1. amorphous In-Ga-O with In:Ga = 1:1, Ga atom (bonded to 5 O; 3.16 Å from the defect) at an O vacancy (charge +2; the missing O was bonded to 1 In and 2 Ga; nearest metals Ga at 1.7 Å, Ga at 1.8 Å, In at 2.1 Å, Ga at 3.0 Å and Ga at 3.2 Å): HSE06 on r²SCAN geometries (remark: such values missed their lab check; a learned potential made the glass) ⁷¹Ga quadrupolar coupling constant C_Q 14.3 MHz